DFT results

YRh3B2 (space group P6/mmm) by DFT (PBEsol) (remark: without LO-TO splitting) → highest phonon wavenumber at q = 0 (without LO–TO splitting) 609 cm⁻¹
AlIn3NP3 (space group Cm), +3.6% shear strain between [100] and [010] by DFT (r2SCAN) (remark: without LO-TO splitting) → highest phonon wavenumber at q = 0 (without LO–TO splitting) 661 cm⁻¹
tetragonal GaRh2Zr (space group I4/mmm) by hybrid DFT (HSE06) (remark: without LO-TO splitting) → highest phonon wavenumber at q = 0 (without LO–TO splitting) 228 cm⁻¹
tetragonal AgPdLu2 (space group P4/mmm) by DFT (r2SCAN) (remark: without LO-TO splitting) → highest phonon wavenumber at q = 0 (without LO–TO splitting) 126 cm⁻¹